Simulation summary

According to GGA-PBEsol, GdGa2AlO6 in R3 has a lattice constant a of 5.142 angstrom, a c of 13.55 angstrom, a crystal density of 6.739 g/cm³, an average nearest-neighbor distance of 1.946 angstrom, a smallest first-neighbour distance of gadolinium of 2.201 angstrom and a d<sub>max</sub> from Gd to its first coordination shell of 2.475 angstrom.